First-principles data

Compound & System & Method & Remark & E_seg relative to an interstitial site in bulk Ru (negative if bound) [eV] \\
\hline
H atom at the [1-100]-axis symmetric tilt grain boundary on the (11-21) plane of hcp Ru & ground-state interstitial site, Γ = 1/0.84 atoms/nm² & r²SCAN & this method missed its lab check & 0.01 \\